r²SCAN gives an isolated [111] nanowire with a diameter of 0.43 nm, made of HfN (hafnium(III) nitride) in Fm-3m (10-atom Hf5N5 repeat unit) (remark: magnetic here, unlike the bulk, perhaps spuriously; not relaxed again in its lowest spin state) an average relaxation-induced bond strain with respect to the ideal as-cut geometry of -9.9 % and a max. NW cross-sectional width (nucleus to nucleus) of 3.4 Å.